{"compound": "tetragonal NbZn5Zr4", "space_group": "P4/mmm", "system": "neutral zinc vacancy (V_Zn) (site 1 of 3), 40-atom supercell", "method": "r2SCAN", "mean outward relaxation of the nearest neighbours around the defect [Å]": -0.045, "maximum change in position of a host atom [Å]": 0.102}